Simulation summary

According to RPA@r²SCAN, Si3GeS4Se4 in #1 has a mixing energy relative to GeSSe and SiSSe in the Cc structure of -0.739 meV/atom.